| formula | space group | system | method | remark | ionization potential [eV] |
|---|---|---|---|---|---|
| ordered GeAs$_{0.5}$P$_{0.5}$ | - | two-dimensional crystal | HSEsol | doubtful | 5.81 |
| Pb$_{5}$SSe$_{2}$Te$_{2}$ (11$\bar{2}$0) surface | R3m, No. 160 | 6.6 Å film | PBEsol | - | 4.58 |
| rhombohedral BiGeSbTe4 | #160 | 2D slab, 1-layer slab | B3LYP | doubtful | 4.98 |
| GaAlN2 | P3m1 | (11-20) surface, 9.4 Å film | vdW-DF | - | 5.86 |
| AlGa$_{2}$Li$_{3}$O$_{6}$ (100) surface | C2/m, No. 12 | 8.6 Å film | HSE06@PBE | - | 6.50 |
| Sn2SSe3 | Cm | sheet, 1 layer | PBEsol+D3 | doubtful | 6.17 |
| ordered Cs$_{0.5}$K$_{0.5}$Br | - | slab cut parallel to the (11$\bar{2}$0) plane, about 7 Å thick, with Na for the outermost Cs | PBE0@PBE | - | 7.30 |
| rhombohedral boron nitride | - | two-dimensional crystal, 2 layers | r2SCAN+rVV10 | doubtful | 5.97 |